Compound & Case & Theory & Remark & Lowest-formation-energy charge state with the Fermi level at the valence band edge of 4H-SiC [e] & Stable charge state at the CBM of 4H-SiC [e] \\
\hline
Al on Si's site near the interface of SiO2 on the polar faces of 4H-SiC & 3.2 Å into the 4H-SiC from interface 1, the Si face, (0001), of 4H-SiC against SiO2, at a site bonded to 4 C & HISS & one site in one model; shallow levels aren't counted; a charge may be bound only by the small cell & 0.00 & -1 \\